Computed values

We ran PBE0-D3(BJ) on the gas-phase reaction ReCp(CO)2(NCMe) → ReCp(CO)(NCMe) + CO (NCMe: acetonitrile) (remark: not checked against measurements; a ground state's spin is unsure) and found that its bond-breaking enthalpy at 298 K is 295.2 kJ/mol and its molar reaction entropy Δ_rS_m at 298 K and 1 bar is 158 J/(mol K).
We ran detailed balance with unit sticking on r²SCAN+rVV10//rev-vdW-DF2 on Mo(111) with adsorbed BH₂OH (remark: the same calculation in rev-vdW-DF2 missed its lab check on binding energies) and found that its base-10 logarithm of the desorption rate constant in s⁻¹ at 200 °C is -6.1, its base-10 logarithm of the desorption rate constant in s⁻¹ at 300 °C is -2.0 and its base-10 logarithm of the desorption rate constant in s⁻¹ at 400 °C is 0.8.
When an adlayer of atomic I on Al-terminated Ni2Al3(10-11) (1.21 nm² cell) is calculated with optB88-vdW//rev-vdW-DF2 (remark: not checked against measurements), the average formation energy per adsorbed species at 0.8 per square nanometre, relative to I2 in the gas phase is -2.26 eV, the average formation energy per adsorbed species at 1.7 per square nanometre, relative to I2 in the gas phase is -2.28 eV, the average formation energy per adsorbed species at 2.5 per square nanometre, relative to I2 in the gas phase is -2.22 eV, the average formation energy per adsorbed species at 3.3 per square nanometre, relative to I2 in the gas phase is -2.19 eV, the average formation energy per adsorbed species at 4.1 per square nanometre, relative to I2 in the gas phase is -2.12 eV and the average formation energy per adsorbed species at 5.0 per square nanometre, relative to I2 in the gas phase is -2.03 eV.
When an In–Nb defect pair (In_Sn–Nb_Sn) in tetragonal rutile stannic oxide (charge 0, atom: Nb with 6 O at 1.91 to 2.05 Å, part of the defect) is calculated with r²SCAN ΔSCF (remark: such values missed their lab check, which had only other elements), the Nb 3d core-level shift with respect to Nb_Sn in the +1 charge state is -0.59 eV, the initial-state term of ΔEB(Nb 3d) (reference: Nb on the Sn site, defect charge +1) is -0.65 eV and the final-state component of the Nb 3d CLS (vs. Nb_Sn with q = +1) is 0.06 eV.
When gaseous PbBr2 (name: lead dibromide) is calculated with ωB97M-V//ωB97X-D3(BJ), the Pb 6p character of the excess-electron orbital in the relaxed anion is 87 %, the Br 4p character of the excess-electron orbital in the relaxed anion is 10 % and the RMS radius of the excess-electron orbital in the relaxed anion is 2.1 Å.
When the reaction SiH2Cl* → SiHCl* + H* (decomposition of an adsorbed fragment; the group's H moves to a surface Si atom that is two bonds from its site, and its Si atom bonds to a surface Si atom that is bonded to its site) at two neighbouring rebonded atoms at a step's foot (Si-SiH2Cl and Si-Cl) on stepped Si(001)-(2×1) (rebonded SB steps, otherwise clean) (cell cross-section 4.73 nm² parallel to the surface) is calculated with r²SCAN+rVV10 (remark: a bare dimer is flat rather than buckled in some state; the steps were kept buckled, though a level form with spins is lower in some methods), the change in activation barrier due to zero-point energy is -0.10 eV and the zero-point correction to ΔE_rxn is 0.00 eV.
When an O atom (bonded to 3 In; to 4 In without the defect; 2.38 Å from the defect) at an O vacancy holding two H (charge +2; as one H on metal and a hydroxyl; the missing O was bonded to 3 In; nearest metals In at 1.9 Å, In at 2.1 Å, In at 2.3 Å, In at 3.1 Å and Ga at 3.3 Å) in amorphous phase of In-Ga-Zn-O with 2:1:1 cation stoichiometry is calculated with HSE06 on r²SCAN geometries (remark: such values missed their lab check; a learned potential made the glass), the oxygen-17 quadrupolar coupling C_Q is 5.70 MHz.
When the aqueous cleavage of the Ge-S bond of Ge(OH)3-SGeH3 (a cluster model of sulfur-passivated germanium) by water (associative pathway in pure water, 3 extra explicit H2O) is calculated with B3LYP-D4/C-PCM (remark: this method missed its lab check), the rise in G at 25 °C evaluated between the same two points as the ωB97M-V barrier is 95.7 kJ/mol.
We ran DD-PBE0 on hydrogen interstitial defect in a-In-Ga-O, In/Ga = 1/2 (180-atom supercell, sample 1, EF at the CBM, referenced to ½H₂) (remark: a learned potential made the glass; the activation energy is too high, to judge by measurements; the highest saddle's energy is only estimated) and found that its combined formation (lowest) and long-range migration energy, E_f + Eb, in the +1 charge state is 1.08 eV.
We ran LAK on r²SCAN geometries on an O atom (bonded to 3 Ga at 1.84 to 1.98 Å) in amorphous phase of In-Ga-Zn-O with 2:2:1 cation stoichiometry (quenched sample no. 7, free of defects) (remark: such values missed their lab check; a learned potential made the glass) and found that its oxygen-17 quadrupolar coupling C_Q is 4.46 MHz.
We ran HISS on a missing O atom near the SiO₂-on-Si₃N₄ interface (distance to interface 2 = 1.4 Å, in a-SiO₂, Si coordination number 2, EF − E_VBM(a-Si₃N₄) = 0, μ from the O₂ molecule) (remark: one site in one model; the defect moves or rebonds away from this site; not checked against measurements) and found that its ΔEf, charge state 0 is 6.11 eV.
We ran a collision-limit estimate on CCSD(T)//PBE0-D3(BJ) on the gas-phase reaction YCp2(NEt2) → YCp2 + NEt2 (remark: not checked against measurements; the program warned about an electronic state) and found that its common logarithm of an upper bound on the high-pressure-limit rate constant in s⁻¹ at 200 °C is -19.3, its common logarithm of an upper bound on the high-pressure-limit rate constant in s⁻¹ at 300 °C is -12.4 and its common logarithm of an upper bound on the high-pressure-limit rate constant in s⁻¹ at 400 °C is -7.6.
We ran r²SCAN-D4//ωB97X-D3(BJ) on the gas-phase dissociative ionization e⁻ + SiMe(SiH3) → Si(SiH3)⁺ + CH3 + 2 e⁻ (remark: not checked against measurements) and found that its Eth (thermochemical, 0 K) is 10.70 eV.
We ran ωB97X-D3(BJ) on gaseous [(LiF)2]⁺ (doublet, cation of: lithium fluoride dimer) and found that its harmonic vibrational frequency of mode 1 of 6 (ascending order) is 156 1/cm, its harmonic vibrational frequency of mode 2 of 6 (ascending order) is 270 1/cm, its harmonic vibrational frequency of mode 3 of 6 (ascending order) is 351 1/cm, its harmonic vibrational frequency of mode 4 of 6 (ascending order) is 448 1/cm, its harmonic vibrational frequency of mode 5 of 6 (ascending order) is 530 1/cm and its harmonic vibrational frequency of mode 6 of 6 (ascending order) is 573 1/cm.
When a vacancy of O in β-Ga2O3 (C2/m) (on the O site with 3 Ga neighbours at a mean 1.91 Å, net spin 1 μB at charge +1 and 0 μB at charge 0, in a metastable form at charge 0) is calculated with HISS (remark: one charge is never the lowest (negative U); this method missed its lab check), the (+/0) charge transition level above the VBM is 3.58 eV and the donor ionization energy (+/0) is 1.81 eV.
When Te substituting for As at the (111) coherent twin boundary in gallium(III) arsenide (No. 216) (rotation-type twin, total supercell charge +1) is calculated with r²SCAN (VASP), the Bader charge on Te at the site closest to the fault plane is -0.5 e, the minimum Te–Ga separation for the site nearest the fault plane is 2.686 Å, the off-center displacement of Te at the site closest to the fault plane is 0.00 Å, the Bader charge of Te far from the fault is -0.5 e, the d_min(Te–Ga) far from the fault is 2.685 Å and the off-center displacement of Te far from the fault is 0.00 Å.